DFT results

1. Li2GeO3 in Cmc21: DFT (r2SCAN) largest longitudinal piezoelectric stress coefficient 1.09 C/m², largest longitudinal piezoelectric strain coefficient 11.0 pC/N, largest longitudinal piezoelectric voltage coefficient 135.5 mV m/N, largest piezoelectric shear coefficient 13.7 pC/N, hydrostatic piezoelectric coefficient 1.3 pC/N, largest coupling of a longitudinal thickness vibration 11.3 %
2. RbNaPbF6 in #149: DFT (r2SCAN) largest longitudinal piezoelectric stress coefficient 0.06 C/m², largest longitudinal piezoelectric strain coefficient 2.5 pC/N, largest longitudinal piezoelectric voltage coefficient 61.6 mV m/N, largest piezoelectric shear coefficient 5.7 pC/N, hydrostatic piezoelectric coefficient 0.0 pC/N, largest coupling of a longitudinal thickness vibration 0.2 %